Calculated properties

reaction Ru(dmbd)(CO)3* → Ru(CH3C(CH2)C(CH2)CH2)(CO)3* + H* on Al-terminated RuAl(100) precovered with 14.9 Al per nm², 1.61 nm² cell, dmbd: 2,3-dimethylbutadiene / harmonic transition-state theory on rev-vdW-DF2 (remark: this method missed its lab check on clean surfaces' barriers; the surface itself rearranges; an adsorbed state may be short-lived; the barrier may be far too high, as the path may not begin at the reactant's lowest pose; the layer is metastable; DFT didn't follow the whole path; may be too fast, as any rise to the separated fragments isn't counted) / log10 k_fwd (s⁻¹) at 200 °C: -1.3 / log10 k_fwd (s⁻¹) at 300 °C: 1.1 / log10 k_fwd (s⁻¹) at 400 °C: 2.8
decomposition of adsorbed SiI2OCH(CH3)2 to adsorbed CH3CH(CH3)O and adsorbed SiI2 on Si/Ti-terminated Ti5Si3(0001) / harmonic transition-state theory on rev-vdW-DF2 (remark: this method missed its lab check on barriers; the program warned about an electronic state; the saddle has no imaginary mode on a rigid slab) / log10 k_fwd (s⁻¹) at 200 °C: 2.8 / log10 k_fwd (s⁻¹) at 300 °C: 4.6 / log10 k_fwd (s⁻¹) at 400 °C: 5.9 / log10 of the site-normalized backward rate constant in s⁻¹ at unit coverages, 300 °C: -6.1
reaction Ir(C2H4)2(acac)* → Ir(C2H4)2* + acac* on Ir(211) precovered with 1.6 acac per nm², 1.82 nm² cell, acac: acetylacetonate / harmonic transition-state theory on rev-vdW-DF2 (remark: this method missed its lab check on clean surfaces' barriers; the layer has a lower arrangement that the search missed; the layer rearranges into a higher form than its reference, and a lower one may exist; the search may have missed a lower arrangement of the layer; DFT didn't follow the whole path; may be too fast, as any rise to the separated fragments isn't counted) / log10 k_fwd (s⁻¹) at 200 °C: 8.6 / log10 k_fwd (s⁻¹) at 300 °C: 9.0 / log10 k_fwd (s⁻¹) at 400 °C: 9.3 / log10 of the unblocked reaction probability per gas-surface encounter at 300 °C (no blocking by the layer): 0.0
reaction Ru(cymene)(tmm)* + O* → Ru(cyclo[C(C(CH3)2)CHCHC(CH3)CHCH])(tmm)* + OH* on Ru(0001) precovered with 5.0 O per nm², 1.59 nm² cell, cymene: p-cymene, tmm: trimethylenemethane / harmonic transition-state theory on RPBE//rev-vdW-DF2 (remark: may be too fast, as any rise to the separated fragments isn't counted) / log10 k_fwd (s⁻¹ per site, unit coverages) at 200 °C: 13.0 / log10 k_fwd (s⁻¹ per site, unit coverages) at 300 °C: 13.1 / log10 k_fwd (s⁻¹ per site, unit coverages) at 400 °C: 13.1
the reaction SiHCl3* → SiCl3* + H* on Si-terminated tetragonal MoSi2(112) precovered with 2.4 (CH3)3CN per nm², 1.65 nm² cell / harmonic transition-state theory on rev-vdW-DF2 (remark: this method missed its lab check on clean surfaces' barriers; the barrier may be too low, as DFT didn't follow the whole path; may be too fast, as any rise to the separated fragments isn't counted) / log10 k_fwd (s⁻¹) at 200 °C: 7.5 / log10 k_fwd (s⁻¹) at 300 °C: 8.4 / log10 k_fwd (s⁻¹) at 400 °C: 9.1 / log10 of the unblocked reaction probability per gas-surface encounter at 300 °C (no blocking by the layer): -4.6
surface reaction Si2H6(ads) + Br(ads) → SiH3SiH2(ads) + HBr(ads) on Si-terminated HfSi(210) (lattice parameters b < c < a) / harmonic transition-state theory on optB88-vdW//rev-vdW-DF2 (remark: the same calculation in rev-vdW-DF2 missed its lab check on barriers; an adsorbate has partly split) / log10 k_fwd (s⁻¹ per site, unit coverages) at 200 °C: -5.1 / log10 k_fwd (s⁻¹ per site, unit coverages) at 300 °C: -1.9 / log10 k_fwd (s⁻¹ per site, unit coverages) at 400 °C: 0.4 / log10 of the site-normalized backward rate constant in s⁻¹ at unit coverages, 300 °C: 9.4
Cl loss from SiCl4* to give SiCl3* and Cl* on the Si-terminated (112) facet of tetragonal-phase WSi2 already carrying 12.1 O adatoms per nm², in-plane cell area 1.24 nm² / harmonic transition-state theory on r2SCAN+rVV10//rev-vdW-DF2 (remark: the same calculation in rev-vdW-DF2 missed its lab check on clean surfaces' barriers; the surface itself rearranges; the barrier may be too high, as the path starts above the reactants' lowest state; the layer rearranges into a higher form than its reference, and a lower one may exist; may include a further rebuilding of the surface; the barrier may be too low, as DFT didn't follow the whole path; may be too fast, as any rise to the separated fragments isn't counted) / log10 k_fwd (s⁻¹) at 200 °C: -9.5 / log10 k_fwd (s⁻¹) at 300 °C: -5.6 / log10 k_fwd (s⁻¹) at 400 °C: -2.8
the reaction Ni(PF3)4* → Ni(PF3)3* + PF3* on Al/Ni-terminated NiAl(110) precovered with 4.9 C2H5 per nm², 1.64 nm² cell / harmonic transition-state theory on r2SCAN+rVV10//rev-vdW-DF2 (remark: the same calculation in rev-vdW-DF2 missed its lab check on clean surfaces' barriers; no saddle was found on the path; may be too fast, as any rise to the separated fragments isn't counted) / log10 k_fwd (s⁻¹) at 200 °C: -2.5 / log10 k_fwd (s⁻¹) at 300 °C: 0.7 / log10 k_fwd (s⁻¹) at 400 °C: 3.0 / log10 of the unblocked reaction probability per gas-surface encounter at 300 °C (no blocking by the layer): -11.9
dissociation of adsorbed BF3 into adsorbed BF2 and F on Pt(111) / harmonic transition-state theory on optB88-vdW//rev-vdW-DF2 (remark: the same calculation in rev-vdW-DF2 missed its lab check on barriers) / log10 k_fwd (s⁻¹) at 200 °C: -3.4 / log10 k_fwd (s⁻¹) at 300 °C: -0.8 / log10 k_fwd (s⁻¹) at 400 °C: 1.0 / log10 of the site-normalized backward rate constant in s⁻¹ at unit coverages, 300 °C: 11.0 / log₁₀ of the surface reaction probability per collision from the gas phase at 300 °C: -13.2
reaction MoH2Cp2* → MoH2(cyclo[CCHCHCHCH])(Cp)* + H* on Mo(321) / harmonic transition-state theory on RPBE//rev-vdW-DF2 (remark: an adsorbate's ring lies on the surface, and has nearly left its metal; it probably has a faster way to split) / log10 k_fwd (s⁻¹) at 200 °C: 5.0 / log10 k_fwd (s⁻¹) at 300 °C: 6.2 / log10 k_fwd (s⁻¹) at 400 °C: 7.0 / log10 of the site-normalized backward rate constant in s⁻¹ at unit coverages, 300 °C: -2.3
reaction Pt(CH2CHCH2)2* → Pt(CH2CHCH2)* + CH2CHCH2* on Si-terminated PtSi(011) (axes b < a < c) precovered with 3.8 CH3 per nm², in-plane cell area 1.58 nm² / harmonic transition-state theory on r2SCAN+rVV10//rev-vdW-DF2 (remark: the same calculation in rev-vdW-DF2 missed its lab check on clean surfaces' barriers; the layer rearranges into a higher form than its reference, and a lower one may exist; only an estimate, as no saddle converged; may be too fast, as any rise to the separated fragments isn't counted) / log10 k_fwd (s⁻¹) at 200 °C: 8.8 / log10 k_fwd (s⁻¹) at 300 °C: 9.6 / log10 k_fwd (s⁻¹) at 400 °C: 10.2 / log10 of the unblocked reaction probability per gas-surface encounter at 300 °C (no blocking by the layer): 0.0
surface reaction SiH4(ads) + Cl(ads) → SiH3(ads) + HCl(ads) on Rh(211) bearing 5.6 preadsorbed Cl per nm², in-plane cell area 1.07 nm² / harmonic transition-state theory on RPBE//rev-vdW-DF2 (remark: an adsorbed state may be short-lived; only a state on top of the layer, and a chemisorbed one may have been missed; it may split as it lands; only an estimate, as no saddle converged) / log10 k_fwd (s⁻¹ per site, unit coverages) at 200 °C: 1.8 / log10 k_fwd (s⁻¹ per site, unit coverages) at 300 °C: 3.4 / log10 k_fwd (s⁻¹ per site, unit coverages) at 400 °C: 4.5
reaction cyclo[C(CH2CH3)(Si)CHCHCHCH]* → (EtCp)* + Si* on Co/Si-terminated CoSi2(110) / harmonic transition-state theory on RPBE//rev-vdW-DF2 / log10 k_fwd (s⁻¹) at 200 °C: 4.9 / log10 k_fwd (s⁻¹) at 300 °C: 6.3 / log10 k_fwd (s⁻¹) at 400 °C: 7.3 / log10 of the site-normalized backward rate constant in s⁻¹ at unit coverages, 300 °C: 8.3
reaction of adsorbed Al(C2H5)2 with adsorbed CuCl to form adsorbed Al(C2H5)2Cl and an adsorbed copper atom on Al/Cu-terminated η2-CuAl(001), with cell axes ordered b < c < a / harmonic transition-state theory on RPBE//rev-vdW-DF2 (remark: the path's real top is probably higher; only an estimate, as no saddle converged) / log10 k_fwd (s⁻¹ per site, unit coverages) at 200 °C: 5.9 / log10 k_fwd (s⁻¹ per site, unit coverages) at 300 °C: 7.1 / log10 k_fwd (s⁻¹ per site, unit coverages) at 400 °C: 7.9 / log10 of the site-normalized backward rate constant in s⁻¹ at unit coverages, 300 °C: 7.5
the reaction Al(CH3CH(CH2)CH3)2(CH3)* → Al(CH3CH(CH2)CH3)2* + CH3* on Al-terminated D023-ZrAl3(110) / harmonic transition-state theory on r2SCAN+rVV10//rev-vdW-DF2 (remark: the same calculation in rev-vdW-DF2 missed its lab check on barriers) / log10 k_fwd (s⁻¹) at 200 °C: 12.1 / log10 k_fwd (s⁻¹) at 300 °C: 12.3 / log10 k_fwd (s⁻¹) at 400 °C: 12.3 / log10 of the site-normalized backward rate constant in s⁻¹ at unit coverages, 300 °C: 11.0 / log₁₀ of the surface reaction probability per collision from the gas phase at 300 °C: 0.0
reaction Hf(MeCp)2N* → Hf(MeCp)2* + N* on Hf/N-terminated HfN(100) / harmonic transition-state theory on optB88-vdW//rev-vdW-DF2 (remark: the same calculation in rev-vdW-DF2 missed its lab check on barriers; an adsorbate's ring lies on the surface, and has nearly left its metal; the barrier may be far too high, as the path may not begin at the reactant's lowest pose) / log10 k_fwd (s⁻¹) at 200 °C: -17.4 / log10 k_fwd (s⁻¹) at 300 °C: -12.2 / log10 k_fwd (s⁻¹) at 400 °C: -8.6